one Si atom on free-standing graphene with a four-atom hole (one C and its three neighbours) by r²SCAN+rVV10 (remark: bonds of the sheet break open; only between two bound sites, not for getting free; leaving the opening costs more) → zero-point correction to the barrier to pass through the sheet from where it lands 0.00 eV